crystal & system & theory & remark & log10(r_net / s⁻¹) per site at 150 °C, competing reactions neglected & log10(r_net / s⁻¹) per site at 250 °C, competing reactions neglected & log10(r_net / s⁻¹) per site at 350 °C, competing reactions neglected & log10(r_net / s⁻¹) per site at 450 °C, competing reactions neglected \\
\hline
amorphous SiO2 surface with an OH density of 4.1 nm⁻² & reaction O-H* + SiMe2(nOct)(NMe2) → O-SiMe2(nOct)* + HNMe2 (SiMe2(nOct)(NMe2) = (dimethylamino)dimethyl(octyl)silane), 2.90 nm² cell, gas at 10 Pa & transition-state theory on optB88-vdW//r2SCAN+rVV10 & r2SCAN+rVV10 missed its lab check on sticking probabilities; a lower path may exist; crowded by its periodic images; no saddle was found; one patch of a glass that a learned potential made; the slab has a lower form & 3.0 & 3.9 & 3.1 & 2.2 \\